compound; space group; case; method; remark; log10 of the vacancy concentration per host atom required to trap 50% of the C at 100 °C; log10 of the vacancy concentration per host atom required to trap 50% of the C at 400 °C; log10 of the vacancy concentration per host atom required to trap 50% of the C at 800 °C
hexagonal Pd2Si (dipalladium silicide); P-62m; C trapped at a vacancy of Pd, energetically preferred site on the Pd sublattice; r2SCAN; not checked against measurements; -4.2; -2.8; -2.2